First-principles data

Compound & Symmetry & Functional & Density of states within about 0.4 eV of the Fermi energy [states/eV per atom] \\
\hline
Pd2AuSn & Fm-3m, no. 225 & r2SCAN & 0.382 \\
Mo2RhCo & Pmmn & PBEsol & 0.931 \\